Calculations on wurtzite Zn0.67Mg0.33O with Al on 4.17% of the cation sites and compensating vacancies on 2.08% of the cation sites (stress-free, one quasi-random Zn29Mg16Al2O48 cell) with r2SCAN+rVV10 (remark: not checked against measurements) yield a piezoelectrically stiffened longitudinal sound velocity along the c axis of 6.77 km s⁻¹. Calculations on wurtzite AlN with B on 16.7% of the cation sites ((0001) film at +2% biaxial strain, one quasi-random Al40B8N48 cell) with LDA (remark: not checked against measurements) yield a piezoelectrically stiffened longitudinal sound velocity along the c axis of 10.83 km s⁻¹. Calculations on w-GaN:Sc with Sc at 16.7% of cation sites ((0001) film, ε_xx = ε_yy = 0%, single SQS cell (Ga40Sc8N48)) with r2SCAN (remark: not checked against measurements) yield a piezoelectrically stiffened longitudinal sound velocity along the c axis of 7.59 km s⁻¹. With LDA, we obtain for wurtzite AlN with Mg on 8.33% of the cation sites and Zr on 8.33% of the cation sites ((0001) film at +1% biaxial strain, one quasi-random Al40Mg4Zr4N48 cell) (remark: not checked against measurements) a piezoelectrically stiffened longitudinal sound velocity along the c axis of 9.40 km s⁻¹. With PBEsol, we obtain for wurtzite-structure AlN containing 8.33 at.% calcium and 8.33 at.% hafnium relative to total cations ((0001) film, ε_xx = ε_yy = -1%, single SQS cell (Al40Ca4Hf4N48)) (remark: not checked against measurements) a piezoelectrically stiffened longitudinal sound velocity along the c axis of 8.77 km s⁻¹. With r2SCAN, we obtain for w-AlN:In with In at 16.7% of cation sites (fully relaxed, single Al40In8N48 SQS) a piezoelectrically stiffened longitudinal sound velocity along the c axis of 9.58 km s⁻¹. With r2SCAN+rVV10, we obtain for wurtzite-structure AlN containing 16.7 at.% zinc and 16.7 at.% hafnium relative to total cations ((0001) film, ε_xx = ε_yy = -3%, single SQS cell (Al32Zn8Hf8N48)) (remark: not checked against measurements) a piezoelectrically stiffened longitudinal sound velocity along the c axis of 8.03 km s⁻¹. Calculations on w-Al0.75Sc0.25N:Y with Y at 16.7% of cation sites ((0001) film, ε_xx = ε_yy = +1%, single SQS cell (Al28Sc12Y8N48)) with r2SCAN (remark: not checked against measurements) yield a piezoelectrically stiffened longitudinal sound velocity along the c axis of 7.98 km s⁻¹. Calculations on wurtzite-structure AlN containing 16.7 at.% magnesium and 16.7 at.% hafnium relative to total cations ((0001) film, ε_xx = ε_yy = -2%, single SQS cell (Al32Mg8Hf8N48)) with LDA (remark: not checked against measurements) yield a piezoelectrically stiffened longitudinal sound velocity along the c axis of 7.86 km s⁻¹. Calculations on wurtzite-structure AlN containing 12.5 at.% zinc and 12.5 at.% titanium relative to total cations (fully relaxed, single Al36Zn6Ti6N48 SQS) with r2SCAN+rVV10 yield a piezoelectrically stiffened longitudinal sound velocity along the c axis of 9.44 km s⁻¹. Calculations on wurtzite AlN with In on 4.17% of the cation sites (stress-free, one quasi-random Al46In2N48 cell) with PBEsol yield a piezoelectrically stiffened longitudinal sound velocity along the c axis of 10.40 km s⁻¹. With PBEsol, we obtain for wurtzite AlN with O on 6.25% of the anion sites and compensating vacancies on 2.08% of the cation sites ((0001) film at -2% biaxial strain, Al47N45O3 cell) (remark: not checked against measurements) a piezoelectrically stiffened longitudinal sound velocity along the c axis of 11.09 km s⁻¹. With r2SCAN+rVV10, we obtain for w-AlN:Sc with Sc at 50% of cation sites ((0001) film, ε_xx = ε_yy = -3%, single SQS cell (Al24Sc24N48)) (remark: not checked against measurements) a piezoelectrically stiffened longitudinal sound velocity along the c axis of 8.26 km s⁻¹. With LDA, we obtain for wurtzite Al0.67Sc0.33N with La on 8.33% of the cation sites ((0001) film at +1% biaxial strain, one quasi-random Al28Sc16La4N48 cell) (remark: not checked against measurements) a piezoelectrically stiffened longitudinal sound velocity along the c axis of 7.89 km s⁻¹. With LDA, we obtain for wurtzite Al0.67Sc0.33N with Be on 18.8% of the cation sites and compensating vacancies on 6.25% of the N sites (stress-free, one quasi-random Al23Sc16Be9N45 cell) a piezoelectrically stiffened longitudinal sound velocity along the c axis of 8.12 km s⁻¹. Calculations on w-GaN:Er with Er at 50% of cation sites (fully relaxed, single Ga24Er24N48 SQS) with r2SCAN (remark: not checked against measurements) yield a piezoelectrically stiffened longitudinal sound velocity along the c axis of 5.15 km s⁻¹. With r2SCAN+rVV10, we obtain for w-AlN:Lu with Lu at 8.33% of cation sites ((0001) film, ε_xx = ε_yy = -1%, single SQS cell (Al44Lu4N48)) (remark: not checked against measurements) a piezoelectrically stiffened longitudinal sound velocity along the c axis of 9.59 km s⁻¹. With r2SCAN, we obtain for wurtzite-structure AlN containing 4.17 at.% calcium and 4.17 at.% zirconium relative to total cations (fully relaxed, single Al44Ca2Zr2N48 SQS) a piezoelectrically stiffened longitudinal sound velocity along the c axis of 10.28 km s⁻¹. With LDA, we obtain for wurtzite GaN with Mg on 4.17% of the cation sites and Ge on 4.17% of the cation sites (stress-free, one quasi-random Ga44Mg2Ge2N48 cell) (remark: not checked against measurements) a piezoelectrically stiffened longitudinal sound velocity along the c axis of 8.11 km s⁻¹. With r2SCAN, we obtain for w-AlN:Nd with Nd at 8.33% of cation sites (fully relaxed, single Al44Nd4N48 SQS) a piezoelectrically stiffened longitudinal sound velocity along the c axis of 9.74 km s⁻¹. Calculations on w-AlN:B with B at 12.5% of cation sites (fully relaxed, single Al42B6N48 SQS) with r2SCAN+rVV10 yield a piezoelectrically stiffened longitudinal sound velocity along the c axis of 11.31 km s⁻¹. With r2SCAN, we obtain for wurtzite GaN with Dy on 33.3% of the cation sites (stress-free, one quasi-random Ga32Dy16N48 cell) (remark: not checked against measurements) a piezoelectrically stiffened longitudinal sound velocity along the c axis of 5.82 km s⁻¹. Calculations on wurtzite AlN with Ca on 16.7% of the cation sites and Zr on 16.7% of the cation sites (stress-free, one quasi-random Al32Ca8Zr8N48 cell) with HSE06 yield a piezoelectrically stiffened longitudinal sound velocity along the c axis of 8.04 km s⁻¹. With PBEsol, we obtain for wurtzite-structure Al0.67Sc0.33N containing 8.33 at.% calcium and 8.33 at.% hafnium relative to total cations (fully relaxed, single Al24Sc16Hf4Ca4N48 SQS) a piezoelectrically stiffened longitudinal sound velocity along the c axis of 7.03 km s⁻¹.